Within DFT (r2SCAN), Hf6OsSb2 (space group P-62m) is found to have a ΔHf of -0.54 eV/atom. Within r2SCAN+rVV10, LiAu3S2 (space group Ibam) is found to have a ΔHf of -0.42 eV/atom.